r2SCAN+rVV10 predicts that an ultrathin sheet of GeBiSbTe4 (remark: doubtful) has an E_vac − E_VBM of 5.37 eV.
r2SCAN gives Fe2Co2PdPtNi2 (R3m) (2 + 2 superlattice) a N(E) within ~0.4 eV of EF of 1.125 states/eV per atom, a spin polarisation of the electronic states near the Fermi level of -72.55 % and a maximum spin magnetic moment on a single atom of 3.168 μB.